Simulation summary

PBEsol on HSE06 geometries predicts that Al_{Zr}-Al_{Zr} in ordered Hf₀.₅Zr₀.₅O₂ (No. 7) (polar orthorhombic phase, Hf and Zr in alternate (001) planes, charge -1, spin 1/2, about C1 symmetry, nucleus: Al with 5 O at 1.86 to 2.20 Å, part of the defect, 2.74 Å from the atom with the most spin) (remark: this charge is never the stable one) has a quadrupole coupling eQVzz/h of ²⁷Al of 6.59 MHz and a net spin on the atom (in its Voronoi cell) of -0.001 electrons.

r²SCAN predicts that an O atom (bonded to 3 In and 1 Ga; 2.95 Å from the defect) at interstitial H (charge +1; as a hydroxyl; nearest metals In at 2.3 Å, In at 2.5 Å, In at 2.8 Å, In at 2.8 Å and In at 2.8 Å) in amorphous In-Ga-O with In:Ga = 2:1 (remark: not checked against measurements; a learned potential made the glass; without the cell's charged background, about 0.2 eV higher per unit of positive charge; with the core hole its sign may differ) has an initial-state O 1s binding-energy shift (relative to its element's mean in the defect-free film) of 0.48 eV and an initial-state O 1s binding-energy shift (relative to the same atom without the defect) of 0.09 eV.

HSE06 gives Li_{Zn}-Ga_{Zn} in IGZO (No. 10) (Ga and Zn ordered in rows, charge +1, spin 1/2, about C1 symmetry, nucleus: Zn with 4 O at 1.96 to 2.04 Å, 2.04 Å from the atom with the most spin) (remark: the isotropic part lacks core polarization) a principal ⁶⁷Zn hyperfine value (smallest in size) of -12.7 MHz, a principal ⁶⁷Zn hyperfine value (middle in size) of -13.1 MHz and a principal ⁶⁷Zn hyperfine value (largest in size) of -15.0 MHz.

PBEsol + defect scattering theory predicts that an added Hf atom in Al₃Hf (No. 139) (on the Al sublattice, displacing the host Al, D0_22 type) (remark: not checked against measurements; less reliable, as a host atom has left its site) has a residual resistivity in the dilute limit (averaged over directions) of 19.7 μΩ cm per at.%.

rev-vdW-DF2 on r²SCAN+rVV10 geometries predicts that the reaction Zn-O + H2 → Zn-H + H-O of one molecule with one Zn-O bond in amorphous Zn2SiO4 (at one 2.01 Å bond picked for a low product, with the attacked Zn bonded to 5 O, and the leaving O to 1 Si and 2 Zn at angles of 95° and 140° to the bond) (remark: barely checked against measurements; a learned potential made the glass; other bonds change too; probably about 0.2 eV too low, to judge by coupled cluster on molecules; the search is unsure in glasses with a metal; reducing the cations instead may be far more favourable) has a transition-state energy (relative to the free gas and the empty glass) of 1.09 eV and an activation barrier (from the molecule's lowest state beside the bond) of 1.13 eV.

DD-r²SCAN gives N on O's site next to a vacancy of O in bixbyite In2O3 (Ia-3) (net spin 1 μB at charge +2 and 0 μB at charge +1, in a metastable form at charge +1) (remark: one charge is never the lowest (negative U)) a mass-weighted displacement ΔQ between the charge states (+2/+1) of 3.37 amu^½ Å and a largest displacement of an atom between the charge states (+2/+1) of 0.36 Å.

r²SCAN+rVV10 predicts that the band of the bend of OH bonded to Si (the lower in wavenumber of 2 such; one mode per cell) at the reacting site before the step O-Ru(EtCp)* + N2H4 → O-Ru(NHNH2)* + EtCpH (earlier: Ru(EtCp)(dmpd) binds at O-H and loses dmpd as Hdmpd; dmpd = 2,4-dimethylpentadienyl) on α-cristobalite SiO2(101) with 4.9 single silanols per nm² (1.6 nm² cell) has a share of the named motion in the band of 69 %.

r²SCAN+rVV10 predicts that one Kr atom in hydrogenated amorphous silicon, with 10% H (modelled as H12Si108) (at one cell's bottleneck, in a ring of 11 Si atoms, centred 0.69 Å from the nearest atom of the undisturbed glass, closest contact Kr to H 2.38 Å) (remark: a learned potential made the glass) has a length of the hop over the barrier of 6.3 Å, a largest net move of an atom of the glass in the hop over the barrier of 2.2 Å, a barrier of that single hop from its shallower side (at coarser settings) of 1.21 eV and a barrier of that single hop from its deeper side (at coarser settings) of 2.81 eV.